First-principles data

Compound & Space group & Case & Functional & Remark & Result \\
\hline
silicon carbodiimide nitride & Aea2 & Ag replacing C, Δμ_Ag = 0 eV, Δμ_C = 0 eV, relative to the elemental phases & r2SCAN with HSE06 band edges & the host itself is unstable; the chemical potentials are unsure; not converged with the cell's size; not checked against measurements & formation energy in the +1 charge state with the Fermi level at the valence band maximum 5.85 eV; formation energy in the 0 charge state with the Fermi level at the valence band maximum 7.09 eV; formation energy in the -1 charge state with the Fermi level at the valence band maximum 9.23 eV \\
orthorhombic diantimony triselenide & - & Cd replacing Sb, Wyckoff position 4c, coordinated by 6 Se at an average distance of 2.95 Å, most favourable growth conditions, Δμ_Cd = -1.45 eV and Δμ_Sb = -0.71 eV relative to the elemental phases & r2SCAN+rVV10 with HSE06 band edges & not checked against measurements & formation energy in the +1 charge state with the Fermi level at the valence band maximum 0.42 eV; formation energy in the -1 charge state with the Fermi level at the valence band maximum 1.04 eV; defect formation enthalpy with the Fermi energy at midgap 0.33 eV \\
Aurivillius-phase strontium bismuth tantalum oxide & Cmc2$_{1}$ & Li replacing Sr, at the chemical-potential limit giving the lowest formation energy, Δμ(Li) = -2.93 eV, Δμ(Sr) = -6.07 eV (elemental references) & r2SCAN with HSE06 band edges & not checked against measurements & formation energy in the +1 charge state with the Fermi level at the valence band maximum 1.50 eV; formation energy in the -1 charge state with the Fermi level at the valence band maximum 2.71 eV; defect formation enthalpy with the Fermi energy at midgap 0.83 eV \\
YAl$_{3}$N$_{4}$ & Cm & Sr replacing Y, ordered alloy, under the most favorable growth conditions for the defect, Δμ_Sr = -0.75 eV and Δμ_Y = -2.89 eV relative to the elemental phases & r2SCAN with HSE06 band edges & the host itself is unstable; the chemical potentials are unsure; not checked against measurements & formation energy in the +1 charge state with the Fermi level at the valence band maximum 2.35 eV; formation energy in the -1 charge state with the Fermi level at the valence band maximum 3.61 eV; defect formation enthalpy with the Fermi energy at midgap 1.76 eV \\